Calculated properties

- KZn4Sb3O12 in R3: r2SCAN meta-GGA Fröhlich coupling α of the electrons 1.35, binding of the electrons' large polaron 84.2 meV, mass of the electrons' large polaron 0.367 mₑ, Fröhlich coupling α of the holes 7.99, mean energy of the longitudinal polar phonons 61 meV, electronic permittivity behind the polarons 3.75
- CuMg₂InSe₄ in No. 121: r2SCAN+rVV10 Fröhlich coupling α of the electrons 0.35, binding of the electrons' large polaron 11.4 meV, mass of the electrons' large polaron 0.161 mₑ, Fröhlich coupling α of the holes 1.04, binding of the holes' large polaron 34.0 meV, static permittivity behind the polarons 8.8